First-principles data

At the PBE0-D3(BJ)//ωB97X-D3(BJ) level, the gas-phase dissociation TeO(OH) → Te(OH) + O (remark: not checked against measurements) shows a BDE(0 K) of 3.77 eV. According to CCSD(T)//ωB97X-D3(BJ), TaCl2Br2 → TaClBr2 + Cl (gas phase) (remark: not checked against measurements; a ground state's spin is unsure) has a BDE(0 K) of 4.41 eV. According to ωB97M-V//ωB97X-D3(BJ), the gas-phase dissociation SiMe2(NHSiMe3) → SiMe(NHSiMe3) + CH3 (remark: not checked against measurements) has a BDE(0 K) of 2.03 eV. According to r2SCAN-D4//ωB97X-D3(BJ), the gas-phase dissociation InMe2(nPr) → InMe(nPr) + CH3 (remark: not checked against measurements) has a BDE(0 K) of 2.41 eV.